Simulation summary

formula  space group  method  calculated least direct gap [eV]
lithium silver fluoride (Li3Ag2F6)  #1  DFT-r2SCAN  0.59
chromium vanadium bromide (CrVBr4)  #15  r2SCAN+U  1.34
lithium strontium zirconium fluoride (LiSrZr2F11)  #8  DFT-r2SCAN  6.96
rubidium gold telluride (RbAuTe)  #51  DFT-HSE06  1.60